Within r2SCAN+rVV10, adsorbed ClF on hydroxylated alpha-Al2O3(0001), 15.3 bridging OH/nm² (undissociated, 0.73 molecules/nm²) is found to have a shortest bond from adsorbate Cl to surface O of 2.13 Å, a minimum H-bond length, surface O-H···Cl (H···acceptor distance) of 2.50 Å and a largest Cl-F bond length change, adsorbed minus free molecule of 0.100 Å.